{"formula": "BaLaAu₂Sn₂", "sg": "P3̄m1, #164", "xc": "SevenNet-0 (machine-learned potential)", "bulk modulus B0 [GPa]": 46}